Computed values

4H-SiC in #186, O_C–N_C complex, 4H polytype, charge -1, C1 symmetry, atom: the defect's O, with 2 Si as neighbours
functional: r²SCAN
maximum eigenvalue of the atom's 3×3 on-site Hessian block (all other atoms frozen): 46.3 eV/Å²
on-site IFC (intermediate axis, other atoms fixed): 12.7 eV/Å²
smallest eigenvalue of the on-site force-constant matrix with all other atoms held fixed: 5.22 eV/Å²

2H-WSe₂, V_W–P_Se complex, 2H polytype, at the measured lattice, charge -1, Cs symmetry, atom: the defect's P, with 1 Se and 2 W as neighbours
functional: r²SCAN
remark: the ground state's spin is unsure
maximum eigenvalue of the atom's 3×3 on-site Hessian block (all other atoms frozen): 15.8 eV/Å²
on-site IFC (intermediate axis, other atoms fixed): 10.8 eV/Å²
smallest eigenvalue of the on-site force-constant matrix with all other atoms held fixed: 3.69 eV/Å²